HSE06 run on Tl2LiAgThO4 (Cm) finished: formation energy from the elements = -1.7 eV per atom
optB88-vdW run on MgAg2GeO4 (I-4) (remark: doubtful) finished: directional harmonic mean hole mass ⟨1/m_h*⟩⁻¹ = 2.656 mₑ
PBEsol+SOC run on Nb1 Sb1 Si1 (P4/nmm, No. 129) finished: electronic DOS in a window of about ±0.2 eV centered on the Fermi energy = 0.187 states/eV per atom
PBEsol run on Ir3 Ti4 W1 (I4/mmm, No. 139) finished: frequency of the lowest Γ-point optical mode (negative values denote imaginary frequencies) = 101.6 cm^-1, phonon contribution to the basal-plane electrical resistivity at 300 K = 24.77 uOhm cm, ρ_ph(300 K) along c = 36.87 uOhm cm, total EPC strength λ = 0.402, mean free path of electrons at 300 K = 6.104 nm
r2SCAN run on Ac4 N2 Se3 (C2/m, No. 12) finished: formation energy from the elements = -2.0 eV per atom
PBEsol run on Ag1 Cu1 Zr4 (I422, No. 97) finished: elastic stiffness coefficient c33 = 158.3 GPa, elastic stiffness coefficient c44 = 8.95 GPa, free-carrier plasma energy averaged over all directions = 3.424 eV, basal-plane Drude plasma energy ħω_p = 3.319 eV, Drude plasma energy ħω_p along the c axis = 3.626 eV, ρ_0λ averaged over transport directions = 10.95 10⁻¹⁶ Ω m²
PBEsol run on Cl1 Cs2 F3 K1 Rb1 (Pm, No. 6) finished: atomic volume = 28 Å³/atom
r2SCAN run on Ge1 In1 La1 (C2/m, No. 12) finished: crystallographic density D_x = 6.997 g/cm3, nearest-neighbor distance averaged over all atoms = 2.930 Å, lattice parameter along the a axis = 11.77 Å, unit-cell edge length b = 4.391 Å, lattice parameter c = 7.469 Å, β (conventional cell) = 126.6 degrees
HSE06 run on Ga1 Ir2 Ni1 (P4/mmm, No. 123) finished: frequency of the lowest Γ-point optical mode (negative values denote imaginary frequencies) = 86.13 cm^-1
PET-OMat-S (machine-learned potential) run on Ge1 Li2 Pb1 S2 Se2 (Fmm2, No. 42) finished: formation energy from the elements = -0.8 eV per atom
r2SCAN run on K1 La1 O6 Ti2 (C2/m, No. 12) finished: minimum distance from Ti to its nearest neighbors = 1.743 Å, largest Ti–ligand distance in the first coordination shell = 1.966 Å
revTPSS run on Cd1 Mg2 O4 Zn1 (P4mm, No. 99), (001) in-plane biaxial strain of -3% finished: theoretical bandgap energy = 0.2 eV